Simulation summary

According to r2SCAN meta-GGA, orthorhombic SrTlAlTeSe3 in Aem2 has an average volume per atom of 31.5 Å³/atom.
According to r2SCAN meta-GGA, WPtAg in P4/nmm (+2.4% biaxial strain in the (001) plane, other dimensions held) (remark: without LO-TO splitting) has an ω_max(Γ) of 206 cm-1.
At the r2SCAN meta-GGA level, tetragonal LaRu2In2C in P4/mmm shows a N(E) within ~0.2 eV of EF of 0.542 states/eV per atom.
At the HSE06 hybrid DFT level, hexagonal NbMoS2Se2 in P-6m2 shows a N(E) within ~0.2 eV of EF of 0.425 states/eV per atom.
According to HSEsol, tetragonal MgTiCu4In2 in P4/mmm has a computed energy gap of 0.00 eV.
According to r2SCAN meta-GGA, monoclinic MgV2Cl6 in C2/m (remark: not the ground state) has a maximum local spin moment of 2.621 μB.
At the HSE06 hybrid DFT level, rhombohedral Zr2NbMoC3 in R3m shows a N(E) within ~0.2 eV of EF of 0.374 states/eV per atom.
According to MACE-MPA-0 (machine-learned potential), tetragonal Co4Al3Sn in P4/mmm has an enthalpy of formation of -0.39 eV/atom.
At the PET-MAD-S 1.6 (machine-learned potential) level, orthorhombic Zr2Ti3VO2 in Imm2 shows a lowest zone-center optical phonon frequency (negative if imaginary) of 110.1 cm-1.
According to r2SCAN meta-GGA, Ta3NbAs4 in C2 has a theoretical density of 11.14 g/cc, an average nearest-neighbour interatomic distance of 2.614 Å, a cell length a of 4.875 Å, a lattice parameter b of 11.74 Å, a unit-cell parameter c of 4.875 Å and a lattice angle β of the conventional cell of 90.08 deg.
At the r2SCAN meta-GGA level, Ag2In2Zr2Te5Se in Pm shows an enthalpy of formation of -0.67 eV/atom.
According to r2SCAN meta-GGA, rhombohedral Zr2AgAl3 in R-3m has a ρ0 × λ (∥ c) of 20.92 10⁻¹⁶ Ω m².